Calculated properties

DD-PBE0 on HSE06 geometries run on wurtzite gallium mononitride, pair made of a Mn-for-Ga substitution and a Sc-for-Ga substitution, charge +2, spin 1, about Cs symmetry, nucleus: Ga with 4 N at 1.92 to 2.08 Å, 3.19 Å from the atom with the most spin finished: quadrupole coupling eQVzz/h of ⁶⁹Ga = 35.6 MHz, net spin on the atom (in its Voronoi cell) = 0.008 electrons